Simulation summary

Crystal; Space group; Method; Volume [Å³/atom]
N8Ti9; P-31m; r2SCAN; 10
BeIn2GeN4; I-4; r2SCAN+rVV10; 12
AgGaTe4Zn2; I-42m; r2SCAN+rVV10; 29
HgMg2Te3; I-4m2; r2SCAN; 34
La2RuIrO7; Imma; SCAN; 13
Li2CrO3; Fddd; r2SCAN+U; 8
Ga4OSe5; P1; r2SCAN; 24
BiIrMg; F-43m; r2SCAN+rVV10; 22
NbTe4Ti; P2/c; r2SCAN+D4; 28
MnFeNi6; P-6m2; r2SCAN; 11
Hg2Ni3WO8; P4332; r2SCAN+U; 12
Cd2CuGaSe4; I-42m; r2SCAN; 25
BiNiO21Pb6Si6Tl; R-3; r2SCAN; 15
AsBeInTe; R3m; r2SCAN+rVV10; 26
CRe9; P-6m2; r2SCAN; 14
Sn2Te3Zr11; F222; r2SCAN+rVV10; 22